Task: estimate the DFT-HSE06 result for ReO3-type AlF₃.
Answer: theoretical energy gap 9.7 eV
Measurements on AlF3 (R-3c) find a band gap of 11.0 eV (approximate value).

Q: What does MACE-MPA-0 (machine-learned potential) give for monoclinic PdCo₅Al₆ (C2/m) (remark: without LO-TO splitting)?
A: The highest phonon wavenumber at q = 0 (without LO–TO splitting) is 367 cm^-1.

Q: What does DFT-PBEsol give for tetragonal Hf₃GeO₈ (P4̄m2) (remark: without LO-TO splitting)?
A: The highest phonon wavenumber at q = 0 (without LO–TO splitting) is 724 cm^-1.

Task: estimate the SevenNet-l3i5 (machine-learned potential) result for monoclinic RuPtCu₂Al₈ (C2) (ε_biax = -0.5% in the (001) plane).
Answer: energy relative to the unstrained structure 0.269 meV per atom and direction-averaged in-plane stress σip (positive for tension) -0.562 GPa

Task: estimate the MS2 result for cubic PbSb (Fm3̄m).
Answer: atomic volume 30 Å3/atom

Task: estimate the MACE-MPA-0+D3(BJ) (machine-learned potential) result for monoclinic ordered Cd₀.₈Hg₀.₂Se (Cm).
Answer: min. optical phonon freq. at Γ (imag. as negative) 21.65 cm^-1

Task: estimate the DFT-PBEsol result for cubic MgTiAgTl (F4̄3m).
Answer: DOS(EF) 0.645 states/eV per atom and average electron speed at the Fermi level 2.770 10⁵ m/s

Q: What does DFT-PBE give for Cd3S2Se (P3m1) (-3% biaxial strain in the (0001) plane) (remark: without LO-TO splitting)?
A: The highest phonon wavenumber at q = 0 (without LO–TO splitting) is 289 cm^-1.